Simulation summary

bare Ru(0001), surface Ru atom (bonded to H and 9 Ru; level with the adsorbate-free surface's top heavy atom; one of 3 alike) beside reacted HBr (split into Br (on Ru) and H (on Ru)), coverage 0.99 per nm² by r2SCAN ΔSCF on r2SCAN+rVV10 geometries (remark: other products may be lower) => Ru 3d5/2 XPS peak position on a Fermi-referenced binding-energy scale calibrated with one measured line 279.68 eV, binding energy offset of the ruthenium 3d5/2 photoemission peak from the substrate's own peak -0.31 eV, initial-state contribution to the Ru 3d5/2 core-level shift relative to the substrate peak -0.24 eV, final-state relaxation term in BE(Ru 3d5/2) − BE(substrate Ru 3d5/2) -0.07 eV